DFT results

Task: estimate the PBEsol result for ZrSc2Pt3Pd3In3 (Imm2) (-2% biaxial strain in the (100) plane).
Answer: D(E) averaged from about 0.4 eV below to about 0.4 eV above EF 0.509 states/eV per atom, E(ε) − E(0) 10.97 meV atom⁻¹ and average in-plane stress (tensile positive) -5.336 GPa

Q: What does SevenNet-l3i5 (machine-learned potential) give for tetragonal Co₃Cu (P4/mmm) (remark: without LO-TO splitting)?
A: The highest optical phonon frequency at Γ is 290 cm-1.

Task: estimate the MACE-MPA-0 (machine-learned potential) result for rhombohedral InCrO₂ (R3̄m).
Answer: arithmetic mean of the Voigt and Reuss shear moduli 60.49 GPa, E_Hill 156.5 GPa, elastic stiffness constant C11 229.8 GPa, elastic stiffness constant C12 78.33 GPa, elastic stiffness constant C13 36.28 GPa and elastic stiffness constant C33 391.9 GPa

Task: estimate the PBEsol result for ZrMoSi (Pnma).
Answer: calculated energy gap 0.00 eV

Task: estimate the MACE-MPA-0 (machine-learned potential) result for tetragonal Hf₃Pd₂Zn (P4mm).
Answer: elastic stiffness constant C44 61.30 GPa, Poisson's ratio (Voigt–Reuss–Hill average) 0.373, longitudinal acoustic velocity (polycrystalline average) 3.789 km s⁻¹, transverse sound velocity vt of the polycrystalline aggregate 1.707 km s⁻¹ and Debye temperature from elastic wave velocities 217.5 K

Q: What does HSE06 give for diamond-cubic Ge (Fd-3m)?
A: The calculated smallest direct gap is 0.773 eV.

Task: estimate the PBEsol+DMFT result for tetragonal Ba₂Mn₃As₂O₂ (I4̄m2).
Answer: long-time d-shell moment in the paramagnet (maximum over sites) 4.664 μ_B and maximum equal-time d-shell moment 4.697 μ_B

Q: What does PBEsol give for Sr3ZnO (Pm-3m) (on the lattice of Ca3ZnO)?
A: The calculated energy gap is 0.00 eV.

Q: What does rVV10 give for trigonal W₂S₃Te (P3m1)?
A: The average volume per atom is 20.3 A^3/atom.

Task: estimate the DSH result for orthorhombic Rb₂Na₂MgZn₃As₄ (Fmm2) (at 3 GPa).
Answer: calculated smallest direct gap 1.468 eV

Task: estimate the HSE12s result for TaTi2SiC4 (P3m1) (at 4.5 GPa).
Answer: average volume per atom 12.2 A^3/atom

Task: estimate the revTPSS result for BaSb2O6 (P4/mmm) (-1% biaxial strain in the (001) plane).
Answer: calculated energy gap 0.00 eV

Task: estimate the r2SCAN+rVV10 result for BaAg2GeS4 (I222) (remark: doubtful: it includes the strain energy of another functional's geometry).
Answer: enthalpy of formation -0.98 eV per atom

Q: What does SevenNet-l3i5 (machine-learned potential) give for tetragonal Ti₃Fe₂Zn (P4/mmm)?
A: The average volume per atom is 13.7 A^3/atom.

Task: estimate the PBEsol result for hexagonal RhAl₆Ge₂ (P6̄2m).
Answer: compression modulus 99 GPa

Task: estimate the LDA result for RbNaCdF6 (P312) (remark: doubtful: it relaxed to a cell whose proportions differ from the given one's by over 8%).
Answer: elastic stiffness constant C33 26.90 GPa, elastic stiffness constant C44 17.47 GPa, Poisson's ratio (Voigt–Reuss–Hill average) 0.400, longitudinal acoustic velocity (polycrystalline average) 3.231 km s⁻¹, transverse sound velocity vt of the polycrystalline aggregate 1.317 km s⁻¹ and Debye temperature from elastic wave velocities 172.7 K